Simulation summary

crystal, space group, system, method, displacement of Ir from the lattice site [Å]
beta-Ga2O3, C2/m, "Ir on Ga's site, octahedral Ga site, neutral", r2SCAN, 0.08